Computed values

We ran r²SCAN on CuTe2I [P21/c] (remark: doubtful) and found that its hole effective mass (harmonic mean over directions) is 0.822 mₑ. We ran GGA-PBEsol on rhombohedral InBPSb [R3m, no. 160] and found that its density is 5.364 g cm⁻³, its mean nearest-neighbour (NN) spacing is 2.189 Å, its lattice parameter along the a axis is 3.904 Å, its unit-cell edge length c is 19.59 Å and its mean Sb-site bond distance (CN = 3) is 2.370 Å.